Simulation summary

Compound; Symmetry; Case; Method; Remark; Quadrupole coupling eQVzz/h of ²⁵Mg [MHz]; Field-gradient asymmetry η
o-hafnium oxide; #29; substitutional Mg on the Hf site complexed with substitutional Si on the Hf site, charge -3, spin 1/2, about C1 symmetry, nucleus: Mg with 6 O at 2.11 to 2.27 Å, part of the defect, 3.19 Å from the atom with the most spin; HSE06; "the electron may be partly the host's own; the sign means little, as η is near 1"; 4.41; 0.95